diamond cubic Si (Fd-3m, #227), Se–Pt defect pair ($\mathrm{Se_{Si}}$–$\mathrm{Pt_{Si}}$), charge +1, spin 1/2, about C1 symmetry, nucleus: Si with 3 Si at 2.33 to 2.37 Å and 1 Pt at 2.34 Å, 2.34 Å from the atom with the most spin by hybrid DFT (HSE06) (remark: sensitive to the k-mesh; rough, as it's sensitive to the k-mesh; the isotropic part lacks core polarization) → isotropic ²⁹Si hyperfine coupling a -104 MHz, axial ²⁹Si hyperfine coupling b (A∥ = a + 2b) -21.9 MHz
4H-SiC (P63mc), P on C's site next to P on Si's site, 4H polytype, charge +1, spin 1/2, on the hexagonal site of C and the quasi-cubic site of Si, about Cs symmetry, nucleus: Si with 4 C at 1.88 to 1.90 Å, 2.78 Å from the atom with the most spin by PBEsol on HSE06 geometries (remark: this charge is never the stable one; rough, as it's sensitive to the k-mesh; the isotropic part lacks core polarization) → isotropic ²⁹Si hyperfine coupling a -0.86 MHz, axial ²⁹Si hyperfine coupling b (A∥ = a + 2b) -1.46 MHz